Calculated properties

crystal, symmetry, functional, volume [Å³/atom]
triclinic C15H13Cl3LuN3O, "P-1, no. 2", r2SCAN+rVV10, 11.0